compound & symmetry & case & method & computed band gap [eV] & measured \\
\hline
ordered Ga$_{2}$Te$_{1.5}$Se$_{1.5}$ & No. 1 & under an applied pressure of 4 GPa & HSE06 & 1.9 & - \\
SrPdH4 & Immm & +1.5% shear strain between [001] and [100] & GW (G₀W₀@PBEsol) & 2.8 & - \\
ordered Hf$_{0.5}$Zr$_{1.5}$N & No. 38 & - & HSE06 & 0.0 & - \\
ordered Mg$_{0.5}$Zn$_{0.5}$Se & No. 166 & -3.6% equibiaxial strain in (10$\bar{1}$0) & PBEsol+U & 0.3 & - \\
SrGaB$_{2}$O$_{6}$ & No. 148 & +0.5% equibiaxial strain in (0001) & HSE06 & 0.0 & - \\
KAuC2 & P4/mmm & - & GW (G₀W₀@r²SCAN) & 3.4 & - \\
mercury(II) sulfide (HgS) & No. 5 & - & GW (G₀W₀@r²SCAN) & 2.5 & HgS (cinnabar (alpha), P3121): band gap = 2.1 eV (direct) \\
NaAgHgSiSeTe3 & P1 & - & HSEsol & 1.1 & - \\
Zn$_{6}$SeTe$_{5}$ & No. 115 & - & HSE06 & 2.2 & - \\
zirconium orthogermanate (ZrGeO$_{4}$) & No. 65 & - & QSGW & 4.4 & - \\
Mg$_{2}$AgInSe$_{4}$ & No. 121 & -1.5% equibiaxial strain in (100) & DD-r²SCANH & 2.7 & - \\
Sn$_{3}$Si$_{2}$C$_{3}$ & No. 42 & - & HISS & 0.0 & - \\